DFT results

Task: estimate the r2SCAN result for the lanthanum platinum telluride La4PtTe3 (Cmmm).
Answer: net spin moment 0.00 μB per atom

Task: estimate the r2SCAN result for Ga2TeS2 (I41md).
Answer: net spin moment 0.00 μB per atom

Task: estimate the r2SCAN+rVV10 result for Cu3Au-type Pt3In.
Answer: net spin moment 0.00 μB per atom

Task: estimate the rev-vdW-DF2 result for the calcium silver selenide CaAg2Se2 (P-3m1).
Answer: net spin moment 0.00 μB per atom

Q: What does r2SCAN give for Fe5Sn7 (I4mm)?
A: The net spin moment is 0.00 μB per atom.

Task: estimate the r2SCAN+U result for NaFeW2O8 (P2/c).
Answer: net spin moment 0.00 μB per atom

Q: What does r2SCAN+rVV10 give for TbBiO2Cl2 (P4/nmm) (remark: 4f moments left out)?
A: The net spin moment is 0.00 μB per atom.

Q: What does OFR2 give for Ni3Se8 (R-3)?
A: The net spin moment is 0.06 μB per atom.

Q: What does r2SCAN give for the lanthanum copper selenide LaCu3Se3 (P-31m)?
A: The net spin moment is 0.00 μB per atom.

Q: What does r2SCAN give for intermetallic HfRuGa (P-62m)?
A: The net spin moment is 0.00 μB per atom.

Task: estimate the r2SCAN result for the barium holmium silver telluride BaHoAgTe3 (Cmcm) (remark: 4f moments left out).
Answer: net spin moment 0.00 μB per atom

Q: What does HSE06 give for ZnFeRhO4 (Imma)?
A: The net spin moment is 0.00 μB per atom.

Task: estimate the HSE06+D3 result for Bi4GeS7 (P-3m1).
Answer: net spin moment 0.00 μB per atom

Task: estimate the r2SCAN result for LiAgZn6 (Pmm2).
Answer: net spin moment 0.00 μB per atom

Task: estimate the HSEsol result for rocksaline MgMoN2.
Answer: net spin moment 0.00 μB per atom

Task: estimate the r2SCAN result for Zr9O2N4 (C2/m).
Answer: net spin moment 0.00 μB per atom

Task: estimate the HSE06 result for CdSnTeO6 (P312).
Answer: net spin moment 0.00 μB per atom

Task: estimate the r2SCAN+rVV10 result for Sc5SbTe5 (C2/m).
Answer: net spin moment 0.00 μB per atom

Task: estimate the r2SCAN result for SrAlSiN3 (Cc).
Answer: net spin moment 0.00 μB per atom

Task: estimate the HSE06+D3 result for the sodium tin phosphide NaSnP (P63mc).
Answer: net spin moment 0.00 μB per atom

Task: estimate the r2SCAN+rVV10 result for intermetallic CdAl5 (P6/mmm).
Answer: net spin moment 0.00 μB per atom

Q: What does r2SCAN+rVV10 give for Li2PtF6 (P42/mnm)?
A: The net spin moment is 0.00 μB per atom.

Q: What does r2SCAN give for Ti3ON (C2/m)?
A: The net spin moment is 0.00 μB per atom.

Task: estimate the r2SCAN+rVV10 result for P4S5 (P21/m).
Answer: net spin moment 0.00 μB per atom